Formula & Symmetry & Case & Theory & Remark & Result \\
\hline
Al3 La1 Sc2 & P4/mmm & - & PBEsol & - & cell volume per atom 21.2 Å³/atom \\
C4 Nb3 W1 & P$\bar{6}$m2 & - & HSE06 & - & DOS within ~0.2 eV of E$_F$ 0.559 states/eV per atom \\
Co1 Mg1 Sb1 & F$\bar{4}$3m & - & r2SCAN & - & DOS within ~0.2 eV of E$_F$ 0.879 states/eV per atom; average electron speed at the Fermi level 4.544 10⁵ m/s; direction-averaged Drude plasma frequency 5.414 eV; ⟨ρλ⟩ (orientational average) 8.402 10⁻¹⁶ Ω m² \\
alpha-Ta$_2$C & P$\bar{3}$m1 & (11$\bar{2}$0) biaxial strain, ε = +1.6% & vdW-DF-C09 & - & lowest zone-center optical phonon frequency (negative if imaginary) 116.9 1/cm \\
Hg4SSe3 & R3m & - & LDA & - & formation energy -0.20 eV atom⁻¹ \\
Cu2ZnGeTe4 & I-42m & - & r²SCAN0 & - & calculated E$_g$^dir 1.228 eV \\
MoSi5Ge6 & P3m1 & - & MACE-MPA-0 (machine-learned potential) & - & cell volume per atom 21.9 Å³/atom \\
Al1 B1 S4 Zn1 & I$\bar{4}$ & - & PBEsol & without LO-TO splitting & top zone-centre optical mode 662 1/cm \\
ordered W$_{0.25}$Mo$_{0.75}$Te$_2$ & Imm2 & - & r²SCAN+SOC & - & calculated E$_{gap}$ 0.79 eV \\
W3Fe & Cmmm & - & PBEsol & - & compression modulus 283 GPa \\
LuInO2F2 & Pc & - & LDA & doubtful: it includes the strain energy of another functional's geometry & formation energy -3.20 eV atom⁻¹ \\
Cd2 Cl7 Rb3 & I4/mmm & - & r2SCAN & - & lowest zone-center optical phonon frequency (negative if imaginary) 29.28 1/cm \\
rock-salt MgTe & - & (111) biaxial strain, ε = +1.5% & PET-OMat-S+D3(BJ) (machine-learned potential) & - & energy relative to the unstrained structure 3.849 meV/atom; average of the two in-plane principal stresses (tension taken as positive) 1.579 GPa \\
ordered ZrCuGa$_{0.5}$Al$_{0.5}$ & P$\bar{6}$m2 & - & MACE-MPA-0 (machine-learned potential) & - & compression modulus 107 GPa \\
C6 Co3 Lu1 Sc2 & C2 & - & r2SCAN & - & formation energy -0.43 eV atom⁻¹ \\
ordered LuScS$_2$Br$_{1.5}$Cl$_{0.5}$ & Fmm2 & - & SCAN+rVV10 & doubtful: the cell isn't fully relaxed & CBM effective mass 1.64 m_0 \\
Mg1 O1 & Fm$\bar{3}$m & -0.8% uniaxial strain parallel to [110] & PET-OMAD-S (machine-learned potential) & - & energy relative to the unstrained structure 0.602 meV/atom; σ (uniaxial, tension positive) -2.604 GPa \\
Hf2 N1 Ta1 Ti1 & P4/mmm & - & PBEsol & - & C$_{33}$ 277.9 GPa; C$_{44}$ 115.1 GPa; direction-averaged Drude plasma frequency 4.561 eV; ħω_p,ab 4.606 eV; bare c-axis plasma frequency ω$_p$,c 4.472 eV; ⟨ρλ⟩ (orientational average) 10.98 10⁻¹⁶ Ω m² \\
Al1 Cu4 W1 & Cmmm & - & HSE06 & - & calculated E$_{gap}$ 0.00 eV \\
Ge1 Nb1 Ta1 & Fmmm & - & mBEEF & - & formation energy -0.36 eV atom⁻¹ \\
Cs2HgSe & Fm-3m & - & vdW-DF2 & - & compression modulus 18 GPa \\
InGaAl2Sb4 & P-4m2 & at 1 GPa & PBEsol & - & lowest zone-center optical phonon frequency (negative if imaginary) 36.72 1/cm; average lattice thermal conductivity at room temperature 13.88 W/m·K; phonon thermal conductivity κ$_{ph}$ in the plane normal to c at room temperature 15.01 W/m·K; c-axis phonon thermal conductivity κ$_{ph}$ at room temperature 11.61 W/m·K; direction-averaged lattice contribution to the thermal conductivity at room temperature with every element isotopically pure 14.00 W/m·K \\
N1 O1 P1 & I2$_1$2$_1$2$_1$ & - & RS-DDH & - & calculated E$_g$^dir 8.665 eV \\
LaFe2C2 & I4/mmm & +3% biaxial strain in the (001) plane & PBEsol+DMFT & - & calculated E$_{gap}$ 0.00 eV \\